Calculated properties

formula & system & theory & remark & outward kinetic energy left to the SiH once it has escaped (estimated after a recoil of 11.69 eV) [eV] \\
\hline
2×1 reconstructed Si0.5Ge0.5(100) surface, each dimer atom bearing one H, with O added at a density of 1.6 per square nanometre & recoil ejection of SiH from the surface, SiH kicked as a whole normal to and out of the surface, 2 Si-Ge and 1 Si-O bonds to the surface, Si lying 1.36 Å below the top atom, 1.22 nm² lateral cell, 0 K & r2SCAN molecular dynamics & not checked against measurements & 0.67 \\